First-principles data

Task: estimate the MS2 result for orthorhombic PbSnSTe (No. 38).
Answer: hole mass (harmonic mean over directions) 0.168 m_e

Task: estimate the GGA-PBE result for Zn2SSe (P4/mmm).
Answer: density of states within about 0.2 eV of the Fermi level 0.204 states/eV per atom

Q: What does rev-vdW-DF2 give for WMoSTe3 (P-3m1)?
A: The volume is 23.4 Å³ per atom.

Q: What does GGA-PBEsol give for wurtzite boron monophosphide (No. 186)?
A: The calculated band gap is 0.88 eV.
When BP (adamantine, F-43m) is measured, the band gap is 2.0 eV (300 K).

Q: What does rev-vdW-DF2 give for rhombohedral Sn₂SeTe (No. 166)?
A: The volume is 29.7 Å³ per atom.

Q: What does GGA-PBE give for LaTi2ScO6 (Cm)?
A: The density of states within about 0.2 eV of the Fermi level is 0.368 states/eV per atom.

Task: estimate the PW91 result for tetragonal Co₄Al₃Fe (No. 123) (+3% (100) biaxial strain, out-of-plane dimension fixed).
Answer: density of states within about 0.2 eV of the Fermi level 0.397 states/eV per atom, spin polarisation near the Fermi level 42.36 % and largest spin moment on one atom 2.854 μB

Q: What does LDA give for orthorhombic Ga₂AlAs₃ (No. 44)?
A: The hole mass (harmonic mean over directions) is 0.110 m_e.

Q: What does PET-OMAD-S (machine-learned potential) give for cubic Al₂PAs (No. 216)?
A: The bulk modulus is 76 GPa.

Task: estimate the MS2 result for rhombohedral InAlN₂ (No. 160) (lattice fixed to that of InGaN₂).
Answer: mean electron effective mass 0.12 electron masses

Q: What does BLYP give for trigonal MgCo₆Si₄Ge₂ (No. 156) ((0001)-plane biaxial strain: +1%)?
A: The density of states within about 0.4 eV of the Fermi level is 0.485 states/eV per atom.

Task: estimate the GGA-PBEsol result for cubic barium metatitanate (No. 221) (lattice fixed to that of BaSnO₃).
Answer: shear modulus (Hill average) 83.73 GPa, Young's modulus (Hill average) 199.7 GPa, elastic constant C11 189.5 GPa, elastic constant C12 67.48 GPa and elastic constant C44 103.5 GPa
When unstrained BaTiO3 (P4mm) is measured, the shear modulus is 37 GPa (298 K). When unstrained BaTiO3 (cubic, Pm-3m) is measured, the Young's modulus is 120 GPa (ceramic, above Tc), the C11 is 214 GPa, the C12 is 140 GPa and the C44 is 108 GPa (single crystal, paraelectric phase).

Q: What does GW (G0W0@LDA) give for cubic potassium lead tribromide (No. 221) (at 2 gigapascals)?
A: The calculated band gap is 2.35 eV.

Task: estimate the PET-OMat-S (machine-learned potential) result for cubic IrIn (No. 221) ((001)-plane biaxial strain: +2%) (remark: without LO-TO splitting).
Answer: highest zone-center phonon frequency 150 cm⁻¹

Q: What does PBE+U give for tetragonal ScNi₂F₈ (No. 121)?
A: The lattice constant a is 4.766 Å and the lattice constant c is 10.91 Å.

Q: What does RPBE give for TiNbSiGe (Pmm2) (+2% biaxial strain in the (001) plane)?
A: The calculated band gap is 0.00 eV.